Simulation summary

crystal & system & functional & theoretical band gap (at the transition state) [eV] \\
\hline
gallium- and yttrium-codoped wurtzite AlN, with 16.7% and 16.7% of cation sites occupied, respectively & no applied stress, one quasirandom Al$_{32}$Ga$_8$Y$_8$N$_{48}$ supercell, lowest-energy route found for polarity inversion of 48 f.u., path unconstrained & HSE06 on r²SCAN+rVV10 geometries & 3.76 \\